First-principles data

Crystal & Space group & Case & Method & Result \\
\hline
Rb2AgBi & Cmcm, no. 63 & - & r²SCAN+rVV10 & mean electron mass 0.21 m_e \\
La3Ga3Al & C2/m & - & DFT-r2SCAN & theoretical band gap 0.00 eV \\
Mn4Sb3Te & P-6m2, no. 187 & - & DFT-r2SCAN & theoretical band gap 0.00 eV \\
Ba2Pd6GaB & R-3m, no. 166 & - & DFT-r2SCAN & reflectance (450 nm) 49 %; reflectance (550 nm) 52 %; reflectance (633 nm) 51 %; reflectance (650 nm) 49 % \\
BaCaMg17 & R3m, no. 160 & - & DFT-r2SCAN & plasma frequency 3.53 eV; rms Fermi velocity 4.92 ×10⁵ m/s; resistivity times mean free path 20.9 ×10⁻¹⁶ Ω m²; lowest plasma frequency 3.47 eV; highest plasma frequency 3.64 eV; resistivity times mean free path along best axis 19.6 ×10⁻¹⁶ Ω m² \\
Mg2In3 & R-3m, no. 166 & - & DFT-r2SCAN & energy of formation -0.09 eV/atom \\
Ta2CTe2 & R-3m, no. 166 & - & r²SCAN+rVV10 & absorption of a small sphere in water (400 to 700 nm) 12 μm²/μm³; absorption of a small sphere in water (700 to 1350 nm) 4.3 μm²/μm³ \\
Ca4Ni2RuC5 & C2/m, no. 12 & - & DFT-r2SCAN & quadrupole coupling size (Ru) 220 MHz; highest NQR line (Ru) 59.0 MHz \\
Rb3Ag2CaCl9 & P-3m1, no. 164 & - & r²SCAN+rVV10 & nearest neighbours (Ag–Cl) 2.52 Å; nearest neighbours (Ca–Cl) 2.65 Å; nearest neighbours (Rb–Cl) 3.61 Å \\
LiBa2Ag3Sb4 & P-4m2, no. 115 & - & r²SCAN+rVV10 & energy of formation -0.67 eV/atom \\
Tl3SmSc2Te6 & C2/m, no. 12 & - & r²SCAN+rVV10 & electron density of states mass 4.0 m_e; effective density of conduction states at 300 K 2e+20 per cm³; distance to the next conduction band 0.03 eV; hole mass 0.21 m_e; hole density of states mass 0.21 m_e; effective density of valence states at 300 K 2.4e+18 per cm³ \\
Y4AsTe2S & P2/m, no. 10 & - & r²SCAN+rVV10 & reflectance (450 nm) 23 %; reflectance (550 nm) 27 %; reflectance (633 nm) 32 %; reflectance (650 nm) 35 % \\
V6Mo5Rh & Immm, no. 71 & - & DFT-r2SCAN & absorption of a small sphere in water (400 to 700 nm) 9.7 μm²/μm³; absorption of a small sphere in water (700 to 1350 nm) 3.3 μm²/μm³ \\
D03 YMg3 & Fm-3m & - & DFT-r2SCAN & shear modulus 29.7 GPa; Young's modulus 72.3 GPa; Poisson ratio 0.22; density 2.75 g/cm³; hydrostatic bulk modulus 42.7 GPa; universal anisotropy index 1.6 \\
Ba2Au2P & C2/m, no. 12 & - & r²SCAN+rVV10 & colour CIELAB (L*) 68; colour CIELAB (a*) 2; colour CIELAB (b*) 0.00; colour CIELAB (C*) 2 \\
elpasolite Cs2KAlF6 & - & - & DFT-HSE06 & theoretical least direct gap 9.21 eV; theoretical band gap with spin-orbit coupling 9.21 eV \\
SnF2 & C2/m, no. 12 & 119Sn nuclear gamma resonance (NGR) spectrum & r²SCAN+rVV10 & isomer shift against CaSnO3 or SnO2 (Sn) 3.66 mm/s; quadrupole splitting (Sn) 1.84 mm/s; field gradient Vzz (Sn) -22.1 ×10²¹ V/m²; field gradient's asymmetry (Sn) 0.13 \\
PrNiB4 & I4/mmm & - & DFT-r2SCAN & mean Bader charge (Pr) 1.72 e; mean Bader charge (Ni) -0.07 e; mean Bader charge (B) -0.41 e \\
C16H18 & C2/c & - & r²SCAN+rVV10 & nearest neighbours (C–H) 1.08 Å; nearest neighbours (C–C) 1.39 Å \\
La2Al3Ge4 & Cmce, no. 64 & - & DFT-r2SCAN & states at the Fermi level per eV per atom of its element (La 5d) 0.46; states at the Fermi level per eV per atom of its element (La 4f) 0.10; states at the Fermi level per eV per atom of its element (Al 3p) 0.13; states at the Fermi level per eV per atom of its element (Ge 4s) 0.037; states at the Fermi level per eV per atom of its element (Ge 4p) 0.16 \\
Rh3As2 & P21/m & - & DFT-r2SCAN & theoretical band gap 0.00 eV \\
beta-quartz GeO2 & - & - & DFT-r2SCAN & mean Bader basin volume (Ge) 7.9 Å³; mean Bader basin volume (O) 20.0 Å³ \\
ZrGeTe3Se & Cmc21, no. 36 & - & r²SCAN+rVV10 & energy of formation -0.67 eV/atom \\
Ti2VNi12Al & P-6m2, no. 187 & - & DFT-r2SCAN & interband ε2 (3 eV) 22; interband ε2 (5 eV) 8.3 \\
Hf2ZrS6 & C2/m, no. 12 & - & r²SCAN+rVV10 & electron mass within layers 0.44 m_e; electron density of states mass 1.2 m_e; effective density of conduction states at 300 K 3.3e+19 per cm³; distance to the next conduction band 0.31 eV; hole mass 0.87 m_e; hole mass within layers 1.9 m_e \\
HfCo & Immm & - & DFT-r2SCAN & mean Bader charge (Hf) 1.39 e; mean Bader charge (Co) -1.39 e \\
CsCdAsSe3 & P21/c, no. 14 & - & r²SCAN+rVV10 & energy above hull 0.0 meV/atom; cohesive energy 2.97 eV/atom; density 4.76 g/cm³ \\
CsRb2K3Cl6 & C2/m, no. 12 & - & r²SCAN+rVV10 & volume 33.6 Å³/atom \\
BaZrS3 & Cc & - & r²SCAN+rVV10 & volume 25.5 Å³/atom \\
double perovskite Ca2TiSiO6 & - & - & r²SCAN+SOC & valence split off energy 0.019 eV; valence spin splitting 0.00 meV; valence spin splitting coefficient α 0.00 eV Å; conduction split off energy 0.029 eV; conduction spin splitting 0.00 meV \\
Mo3Zn2N & P4132, no. 213 & - & DFT-r2SCAN & unscreened plasma energy of free electrons 2.25 eV; sunlight absorbed by an opaque piece 40 %; daylight through a 10 nm film 21 %; mean interband ε2 from 800 to 2500 nm 60 \\
HfTi2Ni3PdAs4 & Pm, no. 6 & - & DFT-r2SCAN & states at Fermi level with spin-orbit coupling 0.19 per eV per atom \\